DFT results

Rb substituting for Ba in cubic BaSnO3 [Pm-3m] (1 in 7) was studied in DFT-PBEsol, where its cell length a equals 4.129 angstrom, its ⟨d⟩ from the doped site to its 12 NNs equals 2.996 angstrom and its volume change per atom equals 0.282 %.
La2AlLuO6 [Pm] was studied in DFT-PBEsol, where its calculated energy band gap equals 3.59 eV.
A bromine atom occupying a sulfur lattice site (3-fold site) in Mo4AlS8 [I-4m2] (1 in 16) was studied in DFT-PBEsol, where its substitution energy equals 0.61 eV.
BaAg2S2 [P-3m1] was studied in DFT-r2SCAN (remark: doubtful: it includes the strain energy of another functional's geometry), where its formation enthalpy equals -1.03 eV per atom.
Within DFT-PBE, Ba4GeBr4 [P-43m] is found to have a calculated energy of the lowest unoccupied state relative to the highest occupied state of 0.080 eV.
Within DFT-PBEsol, the (010) surface of AlB2P2As [Imm2] (5.2 Å film) is found to have a mean distance to the closest neighbouring atom of 2.071 angstrom, a separation of the film's two opposite outermost atomic planes of 4.010 angstrom and a shortest interatomic distance d_min of 1.937 angstrom.
Within DFT-r2SCAN, Ba4HfZr3S12 [P-1] is found to have a density of 4.606 g/cm3, a mean distance to the closest neighbouring atom of 2.662 angstrom, a cell length a of 7.028 angstrom, a b-axis lattice constant of 7.107 angstrom, a lattice parameter c of 10.01 angstrom and a mean nearest-neighbour (NN) distance of zirconium for a coordination number of 6 of 2.550 angstrom.
A neutral titanium vacancy defect (site 3 of 3) in Ti3TaAl8 [Imm2] (24-atom cell) was studied in MS2, where its N(E) within ~0.4 eV of E_F equals 0.420 states/eV per atom.
Within DFT-PBEsol, a neutral silicon vacancy defect in FeB-type TiSi [Pnma] (32-atom cell) is found to have a N(E) within ~0.4 eV of E_F of 0.551 states/eV per atom.
Within DFT-r2SCAN, the (110) Mo5As4 surface [I4/m] (20.3 Å film) is found to have an electron work function of 4.19 eV.
Ga3Al3As2PSb3 [P31m] was studied in PET-MAD-S 1.6+D3(BJ) (machine-learned potential), where its volume equals 25.0 Å3/atom.
ordered W0.5Mo0.5Se2 [Cc] was studied in DFT (LDA) (remark: doubtful: it includes the strain energy of another functional's geometry), where its formation enthalpy equals -0.67 eV per atom.
YNbO4 [P2_1] was studied in DFT-PBE, where its shortest interatomic distance d_min equals 1.899 angstrom.
Within PET-OMat-S (machine-learned potential), the (11-20) ilmenite-type LiTaO3 surface (5.3 Å film) is found to have an E_surf of 0.55 J/m^2.
Within WC, the (010) ordered W0.5Mo0.5 surface [Cmmm] (4.5 Å film) is found to have a N(E) within ~0.2 eV of E_F of 1.012 states/eV per atom.
Within optB88-vdW, a neutral titanium vacancy defect in ordered Zr0.5Ti0.5N [R-3m] (28-atom cell, from the pure elements) (remark: doubtful: it includes the strain energy of another functional's geometry) is found to have an energy of formation of 3.13 eV.